Calculated properties

formula; system; theory; remark; result
CH₃CHOH on C₆H₆/Mo(110) at a precoverage of 1.7 C₆H₆/nm²; A = 1.75 nm²; RPBE//rev-vdW-DF2; the same calculation in rev-vdW-DF2 missed its lab check on clean surfaces; formation energy (gas-phase references: CH₄, H₂O, H₂) 2.64 eV
Al(acac)(CH₃) adsorbed on Al/Ru-terminated RuAl(110); acac: acetylacetonate; RPBE//rev-vdW-DF2; the same calculation in rev-vdW-DF2 missed its lab check; E_form using solid Al and CH₄, H₂O and H₂ gases as references 5.04 eV
interstitial O near the interface of SiO₂ with the polar 4H-SiC faces, (0001) and (000-1); 0.3 Å into the 4H-SiC from interface 1, the Si face, (0001), of 4H-SiC against SiO2, bonded to 1 C + 1 Si at charge 0, bonded to 4 Si at charge -2, Fermi level at the VBM of 4H-SiC, against O2 molecules; HISS; "one site in one model; not checked against measurements"; E_form(q = 0) -1.01 eV
CHOH adsorbate on a Mo/Si-terminated (110) slab of tetragonal MoSi₂; -; rev-vdW-DF2; this method missed its lab check; formation energy (gas-phase references: CH₄, H₂O, H₂) 1.43 eV